Within HSE06, W3Ta [R-3m, rhombohedral] is found to have a ΔE_f of -0.09 eV per atom. LuPdAs [Pnma, orthorhombic] was studied in PBEsol, where its V/N equals 17.8 A^3/atom. Li2Al2Te3Se [C2] was studied in PBEsol, where its hole effective mass (harmonic mean over directions) equals 0.451 m₀, its Voigt–Reuss–Hill shear modulus equals 13.62 GPa, its E_VRH equals 35.75 GPa, its frequency of the highest optical mode at Γ in the computed cell equals 355.0 1/cm, its alloy formation enthalpy from the I-42d parent compounds LiAlSe2 and LiAlTe2 equals 6.403 meV per atom and its Poisson's ratio (Voigt–Reuss–Hill average) equals 0.313. Within r2SCAN, NaAg3SnSe4 [P-43m, cubic] is found to have a calculated lowest direct band-gap energy E_dir of 0.674 eV.